DFT results

Task: estimate the r2SCAN+rVV10 result for SrAl2Se4 [Cccm].
Answer: largest phonon frequency in the Brillouin zone 448 cm^-1, average phonon wavenumber 186 cm^-1, equivalent Debye temperature for the first phonon frequency moment 356 K, largest phonon band gap 80 cm^-1, zero-point energy 34.5 meV/atom and heat capacity per unit mass at constant volume and 298 K 0.350 kJ/(kg K)

Task: estimate the r2SCAN+rVV10 result for SrGaAs [Pnma] (remark: may be too low, without LO-TO splitting).
Answer: largest phonon frequency in the Brillouin zone 215 cm^-1

Q: What does r2SCAN+rVV10 give for Sn2GeTe3 [Immm] (remark: has imaginary modes; may be too low, without LO-TO splitting)?
A: The largest phonon frequency in the Brillouin zone is 151 cm^-1.

Q: What does r2SCAN give for BiAl2S4 [P4/nnc]?
A: The largest phonon frequency in the Brillouin zone is 528 cm^-1, the average phonon wavenumber is 246 cm^-1, the equivalent Debye temperature for the first phonon frequency moment is 472 K, the largest phonon band gap is 40 cm^-1, the zero-point energy is 45.7 meV/atom and the heat capacity per unit mass at constant volume and 298 K is 0.387 kJ/(kg K).

Task: estimate the r2SCAN result for AgAlGeS4 [I-4].
Answer: largest phonon frequency in the Brillouin zone 471 cm^-1, highest LO phonon frequency at Γ 471 cm^-1, average phonon wavenumber 233 cm^-1, equivalent Debye temperature for the first phonon frequency moment 447 K, largest phonon band gap 40 cm^-1 and zero-point energy 43.3 meV/atom

Task: estimate the r2SCAN result for Mn5Ge3 [P6_3/mcm].
Answer: largest phonon frequency in the Brillouin zone 347 cm^-1, average phonon wavenumber 185 cm^-1, equivalent Debye temperature for the first phonon frequency moment 354 K, largest phonon band gap 0 cm^-1, zero-point energy 34.4 meV/atom and heat capacity per unit mass at constant volume and 298 K 0.377 kJ/(kg K)

Q: What does r2SCAN+rVV10 give for Ag2CdSnSe2S2 [Fmm2]?
A: The largest phonon frequency in the Brillouin zone is 339 cm^-1, the highest LO phonon frequency at Γ is 337 cm^-1, the average phonon wavenumber is 145 cm^-1, the equivalent Debye temperature for the first phonon frequency moment is 278 K, the largest phonon band gap is 47 cm^-1 and the zero-point energy is 27.0 meV/atom.

Q: What does r2SCAN+rVV10 give for TaNSe [R-3m] (remark: may be too low, without LO-TO splitting)?
A: The largest phonon frequency in the Brillouin zone is 702 cm^-1.

Q: What does r2SCAN+rVV10 give for rock salt NaBr [Fm-3m]?
A: The largest phonon frequency in the Brillouin zone is 214 cm^-1, the highest LO phonon frequency at Γ is 214 cm^-1, the average phonon wavenumber is 118 cm^-1, the equivalent Debye temperature for the first phonon frequency moment is 227 K, the largest phonon band gap is 22 cm^-1 and the zero-point energy is 22.0 meV/atom.
Experimentally, it has a zone-centre LO phonon of 201 cm⁻¹ and a Debye temperature of 213.4 K (rock salt, 298 K, from elastic constants, Hill average of room-temperature elastic constants).

Task: estimate the r2SCAN+rVV10 result for Ba2MgZrSe5 [Cmc21].
Answer: largest phonon frequency in the Brillouin zone 360 cm^-1, highest LO phonon frequency at Γ 360 cm^-1, average phonon wavenumber 135 cm^-1, equivalent Debye temperature for the first phonon frequency moment 258 K, largest phonon band gap 50 cm^-1 and zero-point energy 25.0 meV/atom

Task: estimate the r2SCAN+U result for ZnFe(CO3)2 [P-1].
Answer: largest phonon frequency in the Brillouin zone 1565 cm^-1, highest LO phonon frequency at Γ 1565 cm^-1, average phonon wavenumber 559 cm^-1, equivalent Debye temperature for the first phonon frequency moment 1073 K, largest phonon band gap 296 cm^-1 and zero-point energy 104.0 meV/atom

Task: estimate the r2SCAN+rVV10 result for ordered Hg0.5Zn0.5Te [Pmn2_1].
Answer: largest phonon frequency in the Brillouin zone 191 cm^-1, highest LO phonon frequency at Γ 191 cm^-1, average phonon wavenumber 105 cm^-1, equivalent Debye temperature for the first phonon frequency moment 201 K, largest phonon band gap 6 cm^-1 and zero-point energy 19.5 meV/atom

Q: What does r2SCAN give for cubic La2O3 [Ia-3]?
A: The largest phonon frequency in the Brillouin zone is 538 cm^-1, the highest LO phonon frequency at Γ is 538 cm^-1, the average phonon wavenumber is 254 cm^-1, the equivalent Debye temperature for the first phonon frequency moment is 486 K, the largest phonon band gap is 87 cm^-1 and the zero-point energy is 47.1 meV/atom.
Experiment gives La2O3 (P-3m1) a Debye temperature of 433 K.

Q: What does r2SCAN give for YAl3O6 [C2/c]?
A: The largest phonon frequency in the Brillouin zone is 942 cm^-1, the highest LO phonon frequency at Γ is 930 cm^-1, the average phonon wavenumber is 454 cm^-1, the equivalent Debye temperature for the first phonon frequency moment is 871 K, the largest phonon band gap is 37 cm^-1 and the zero-point energy is 84.4 meV/atom.

Q: What does r2SCAN+rVV10 give for GaTe [C2/m] (remark: may be too low, without LO-TO splitting)?
A: The largest phonon frequency in the Brillouin zone is 286 cm^-1.

Q: What does r2SCAN give for Cu2ZrTe2S [C2/m]?
A: The largest phonon frequency in the Brillouin zone is 316 cm^-1, the highest LO phonon frequency at Γ is 316 cm^-1, the average phonon wavenumber is 152 cm^-1, the equivalent Debye temperature for the first phonon frequency moment is 292 K, the largest phonon band gap is 25 cm^-1 and the zero-point energy is 28.3 meV/atom.

Q: What does r2SCAN give for NaMgH3 [Pnma]?
A: The largest phonon frequency in the Brillouin zone is 1491 cm^-1, the average phonon wavenumber is 623 cm^-1, the equivalent Debye temperature for the first phonon frequency moment is 1195 K, the largest phonon band gap is 144 cm^-1, the zero-point energy is 115.9 meV/atom and the heat capacity per unit mass at constant volume and 298 K is 1.37 kJ/(kg K).

Task: estimate the r2SCAN+rVV10 result for tetragonal CsPb2Cl5 [I4/mcm].
Answer: largest phonon frequency in the Brillouin zone 227 cm^-1, highest LO phonon frequency at Γ 221 cm^-1, average phonon wavenumber 110 cm^-1, equivalent Debye temperature for the first phonon frequency moment 210 K, largest phonon band gap 0 cm^-1 and zero-point energy 20.4 meV/atom

Q: What does r2SCAN+U give for BaCaFeF7 [P2/c]?
A: The largest phonon frequency in the Brillouin zone is 594 cm^-1, the average phonon wavenumber is 251 cm^-1, the equivalent Debye temperature for the first phonon frequency moment is 481 K, the largest phonon band gap is 31 cm^-1, the zero-point energy is 46.6 meV/atom and the heat capacity per unit mass at constant volume and 298 K is 0.590 kJ/(kg K).

Q: What does r2SCAN+U give for WPO5 [P212121]?
A: The largest phonon frequency in the Brillouin zone is 1267 cm^-1, the highest LO phonon frequency at Γ is 1266 cm^-1, the average phonon wavenumber is 475 cm^-1, the equivalent Debye temperature for the first phonon frequency moment is 912 K, the largest phonon band gap is 145 cm^-1 and the zero-point energy is 88.4 meV/atom.

Q: What does r2SCAN give for Zr5Ga2C3 [R-3m]?
A: The largest phonon frequency in the Brillouin zone is 626 cm^-1, the average phonon wavenumber is 286 cm^-1, the equivalent Debye temperature for the first phonon frequency moment is 548 K, the largest phonon band gap is 185 cm^-1, the zero-point energy is 53.2 meV/atom and the heat capacity per unit mass at constant volume and 298 K is 0.327 kJ/(kg K).

Q: What does r2SCAN give for ZnAlPSe [R3m]?
A: The largest phonon frequency in the Brillouin zone is 473 cm^-1, the highest LO phonon frequency at Γ is 473 cm^-1, the average phonon wavenumber is 230 cm^-1, the equivalent Debye temperature for the first phonon frequency moment is 442 K, the largest phonon band gap is 40 cm^-1 and the zero-point energy is 42.9 meV/atom.

Task: estimate the r2SCAN result for ZnCoON [P4/nmm].
Answer: largest phonon frequency in the Brillouin zone 722 cm^-1, average phonon wavenumber 331 cm^-1, equivalent Debye temperature for the first phonon frequency moment 635 K, largest phonon band gap 32 cm^-1, zero-point energy 61.6 meV/atom and heat capacity per unit mass at constant volume and 298 K 0.511 kJ/(kg K)

Q: What does r2SCAN give for SrSnF6 [R-3]?
A: The largest phonon frequency in the Brillouin zone is 621 cm^-1, the highest LO phonon frequency at Γ is 620 cm^-1, the average phonon wavenumber is 251 cm^-1, the equivalent Debye temperature for the first phonon frequency moment is 482 K, the largest phonon band gap is 189 cm^-1 and the zero-point energy is 46.7 meV/atom.

Task: estimate the r2SCAN+U result for Cr2(SO4)3 [R-3].
Answer: largest phonon frequency in the Brillouin zone 1290 cm^-1, highest LO phonon frequency at Γ 1285 cm^-1, average phonon wavenumber 534 cm^-1, equivalent Debye temperature for the first phonon frequency moment 1025 K, largest phonon band gap 360 cm^-1 and zero-point energy 99.4 meV/atom

Q: What does r2SCAN give for Pt2In14Ga3O8F15 [R-3]?
A: The largest phonon frequency in the Brillouin zone is 677 cm^-1, the average phonon wavenumber is 243 cm^-1, the equivalent Debye temperature for the first phonon frequency moment is 466 K, the largest phonon band gap is 40 cm^-1, the zero-point energy is 45.1 meV/atom and the heat capacity per unit mass at constant volume and 298 K is 0.347 kJ/(kg K).

Q: What does r2SCAN+U give for BaPr2NiO5 [Immm]?
A: The largest phonon frequency in the Brillouin zone is 706 cm^-1, the highest LO phonon frequency at Γ is 706 cm^-1, the average phonon wavenumber is 262 cm^-1, the equivalent Debye temperature for the first phonon frequency moment is 502 K, the largest phonon band gap is 118 cm^-1 and the zero-point energy is 48.6 meV/atom.

Q: What does r2SCAN give for Ba2Sr2Y2Cu6O13 [Fmm2]?
A: The largest phonon frequency in the Brillouin zone is 682 cm^-1, the highest LO phonon frequency at Γ is 680 cm^-1, the average phonon wavenumber is 273 cm^-1, the equivalent Debye temperature for the first phonon frequency moment is 524 K, the largest phonon band gap is 0 cm^-1 and the zero-point energy is 50.8 meV/atom.

Task: estimate the r2SCAN+U result for CuNiGaF6 [P-31c] (remark: may be too low, without LO-TO splitting).
Answer: largest phonon frequency in the Brillouin zone 514 cm^-1

Task: estimate the r2SCAN result for baddeleyite (ZrO2).
Answer: largest phonon frequency in the Brillouin zone 803 cm^-1, highest LO phonon frequency at Γ 803 cm^-1, average phonon wavenumber 375 cm^-1, equivalent Debye temperature for the first phonon frequency moment 719 K, largest phonon band gap 0 cm^-1 and zero-point energy 69.7 meV/atom
In experiments on ZrO2 (fluorite, Fm-3m), the zone-centre LO phonon is 680 cm⁻¹.

Task: estimate the r2SCAN+rVV10 result for BrCl [Cmcm].
Answer: largest phonon frequency in the Brillouin zone 283 cm^-1, highest LO phonon frequency at Γ 281 cm^-1, average phonon wavenumber 137 cm^-1, equivalent Debye temperature for the first phonon frequency moment 262 K, largest phonon band gap 0 cm^-1 and zero-point energy 25.4 meV/atom

Q: What does r2SCAN give for scheelite-type GdVO4?
A: The largest phonon frequency in the Brillouin zone is 911 cm^-1, the highest LO phonon frequency at Γ is 905 cm^-1, the average phonon wavenumber is 379 cm^-1, the equivalent Debye temperature for the first phonon frequency moment is 726 K, the largest phonon band gap is 236 cm^-1 and the zero-point energy is 70.4 meV/atom.